First-principles data

Within SevenNet-0 (machine-learned potential), monoclinic Co1 Cr1 O4 Pt2 (C2/m, monoclinic) (+0.75% biaxial strain in the (001) plane) (remark: doubtful: it relaxed to a cell whose proportions differ from the given one's by over 8%) is found to have an atomic volume of 12.0 Å³/atom.

Within DFT-LDA, TaWC (C2/m) is found to have a DOS within ~0.2 eV of E_F of 0.368 states/eV per atom.